{"formula": "Fe3Co3PdPt2Ni3", "sg": "Pm", "xc": "r2SCAN", "DOS near EF (about ±0.4 eV) [states/eV per atom]": 0.781, "spin polarization near the Fermi level [%]": -61.72, "maximum spin magnetic moment on a single atom [μ_B]": 3.047}
{"formula": "CuAl4", "sg": "Immm", "case": "(001) surface, 21.1 Å film", "xc": "PBEsol", "work function [eV]": 3.98}
{"formula": "Si2CGe", "sg": "P3m1", "case": "B atom occupying a C lattice site (B_C) (site 2 of 2), 12.5% B substitution", "xc": "PBE", "DOS near EF (about ±0.4 eV) [states/eV per atom]": 0.122}
{"formula": "SnGeSb4Se8", "sg": "Cm", "xc": "PET-OMAD-S+D3(BJ) (machine-learned potential)", "lowest optical phonon frequency at Γ (imaginary shown as negative) [1/cm]": 42.15}
{"formula": "NaHg2", "sg": "P6/mmm", "case": "(10-10) surface, 13.4 Å film", "xc": "PBEsol", "computed energy band gap [eV]": 0.00, "experiment": "bulk NaHg2 (hexagonal, P6/mmm): band gap = 0 eV (a metal, no gap)"}
{"formula": "Cd2STe", "sg": "P3m1", "case": "Sb substituting for S, under +3% of biaxial strain in the (0001) plane (on the ordered crystal's own axes), 25% Sb", "xc": "PBEsol", "computed energy gap between occupied and unoccupied states [eV]": 0.000}
{"formula": "SrCd2P2", "case": "slab model of the (0001) surface, thickness ≈ 15 Å, indices referred to the ordered cell, Zn substituted for the outermost Cd", "xc": "PBE", "⟨dNN⟩ [Å]": 2.711, "vertical height h between the lowest and highest atoms [Å]": 11.95, "dNN between a substituted site and the rest of the film [Å]": 2.551}
{"formula": "HfWO4", "sg": "Pc", "xc": "PBE", "formation enthalpy [eV/atom]": -2.52}
{"formula": "TaVH(010) slab", "sg": "Cm", "case": "8.1 Å thin film", "xc": "PBE", "work function [eV]": 3.69}
{"formula": "SnSi3Ge4", "sg": "Pm", "case": "neutral Ge vacancy (V_Ge) (next to 3 Ge and 1 Si), relative to the pure elements, supercell of 32 atoms", "xc": "PET-OMat-S (machine-learned potential)", "defect formation enthalpy ΔHf [eV]": 1.04}
{"formula": "Ge3C(11-20) slab", "sg": "R3m", "case": "5.5 Å thin film", "xc": "PBEsol", "DOS near EF (about ±0.2 eV) [states/eV per atom]": 0.463}
{"formula": "K3TlCl4", "sg": "Pm-3m", "xc": "SevenNet-l3i5 (machine-learned potential)", "mean atomic volume [Å³ per atom]": 33.4}